Simulation summary

Q: What does r²SCAN give for tetragonal AlNb (P4/nmm)?
A: The mean atomic volume is 17.3 Å3/atom.

Q: What does HISS give for the orthorhombic ordered GaP0.6As0.4(1 0 0) surface (Imm2) (3.9 Å thick)?
A: The valence band maximum below the vacuum level is 6.19 eV.

Q: What does r²SCAN give for a slab cut parallel to the (110) plane of IrMnTi4 (around 8 angstroms thick, outermost iridium swapped out for cobalt)?
A: The calculated E_gap is 0.00 eV.

Q: What does PBEsol give for monoclinic AuRu3Ir4Ca4 (P2/m)?
A: The transverse sound velocity vt of the polycrystalline aggregate is 2.139 km s⁻¹ and the Debye temperature from elastic constants is 275.1 K.

Q: What does vdW-DF give for orthorhombic SnCdO2 (Pmm2)?
A: The calculated widest gap in the density of states around EF is 0.337 eV.

Q: What does PBEsol give for a barium atom occupying a calcium lattice site (Ba_Ca) in tetragonal WCaO4 (I41/a) (12.5% Ba doping)?
A: The calculated widest gap in the density of states around EF is 4.145 eV and the calculated E_gap (HOMO-LUMO) is 4.145 eV.

Q: What does r²SCAN give for a neutral tin-on-gold antisite (Sn_Au) (11-fold site) in monoclinic Sn2Au3Ca2 (C2/m) (supercell of 42 atoms)?
A: The D(E) averaged from about 0.4 eV below to about 0.4 eV above EF is 0.291 states/eV per atom.

Task: estimate the SevenNet-0 (machine-learned potential) result for trigonal Rb2GeF6.
Answer: bulk modulus B0 20 GPa